Calculated properties

Formula & Space group & System & Theory & Cell spin magnetic moment [μB] & Highest spin magnetic moment among all atomic sites [μB] \\
\hline
K$_3$CuC$_4$N$_4$ & R3c & neutral N on the C site (3-fold site), simulation box of 24 atoms & r2SCAN+rVV10 & 1 & 0.195 \\
alpha-quartz SiO2 & P3221 & Be substituting for Si, 1 in 9 & DFT (r2SCAN) & 2 & 0.403 \\